* 3C-SiC [No. 216], Si-site Cu, 3C polytype, charge 0, spin 3/2, about Td symmetry, nucleus: Cu with 4 C at 2.01 Å, part of the defect and with the most spin: DD-PBE0 on HSE06 geometries (remark: transition-metal guests' couplings missed their lab check; much of the isotropic part may be the PAW potential's error; the orbital term is left out, and may be large) isotropic ⁶³Cu HFCC -135 MHz
* low quartz (SiO2), defect pair of Si-site Ga and a Cu interstitial, charge -1, spin 1/2, about C1 symmetry, nucleus: Cu with 2 O at 1.96 to 2.29 Å and 1 Si at 2.34 Å, part of the defect and with the most spin: DD-PBE0 on HSE06 geometries (remark: transition-metal guests' couplings missed their lab check; this charge is never the stable one) isotropic ⁶³Cu HFCC 3042 MHz, ⁶³Cu anisotropic hyperfine constant b (A∥ = a + 2b) 47.8 MHz